According to DFT-r2SCAN, La2RhZn (P2_1/m, #11) has a shear modulus G of 14.6 GPa, a Young's modulus of 40.3 GPa, a Poisson's ratio σ of 0.38, a calculated density of 7.16 g/cc, a K of 52.6 GPa and a universal anisotropy index A^U of 0.38.
At the DFT-r2SCAN level, La2AlSn2 (Immm, #71) shows a distance between the nearest aluminum and tin atoms of 2.87 Å and a distance between the nearest lanthanum and tin atoms of 3.33 Å.
At the DFT-r2SCAN level, Cs2Zr(IO3)6 (R-3, #148) shows a mean Cs Bader volume of 33.6 Å3, a mean Zr Bader volume of 10.1 Å3, a mean I Bader volume of 17.7 Å3 and a mean O Bader volume of 16.5 Å3.
According to DFT-r2SCAN, LaMgIrGe2 (I-4m2, #119) has an orbital-resolved DOS at E_F for La 5d (eV⁻¹ per La atom) of 0.58, an orbital-resolved DOS at E_F for La 4f (eV⁻¹ per La atom) of 0.055, an orbital-resolved DOS at E_F for Ir 5d (eV⁻¹ per Ir atom) of 0.60, an orbital-resolved DOS at E_F for Ge 4s (eV⁻¹ per Ge atom) of 0.023 and an orbital-resolved DOS at E_F for Ge 4p (eV⁻¹ per Ge atom) of 0.23.
According to r²SCAN+rVV10 shifted to the HSE06 gap, BaSeS2 (P-42_1m, #113) has a RI at 589 nm (polarization ⊥ c) of 2.76 and an index of refraction for c-polarized light (589 nm) of 2.64.
According to DFT-HSE06, TlBaMnCl5 (C2/c, #15) has a calculated band-gap energy of 5.37 eV.
At the DFT-r2SCAN level, Ta4Nb4V (I4/mmm, #139) shows a C11 of 257 GPa, a C12 of 144 GPa, a C13 of 141 GPa, a C33 of 242 GPa, a C44 of 49.6 GPa and a C66 of 42.7 GPa.
According to DFT-r2SCAN, Ca3Ir7B2 (R-3m) has a Drude plasma energy ħΩ_p of 2.37 eV, a root mean square (RMS) electron velocity on the Fermi surface of 2.43 ×10⁵ m/s, a ρ_0λ product of 23.9 ×10⁻¹⁶ Ω m², a minimum unscreened plasma frequency of 2.22 eV, a maximum Drude plasma frequency of 2.45 eV and a resistivity–mean free path product along the best axis of 23.1 ×10⁻¹⁶ Ω m².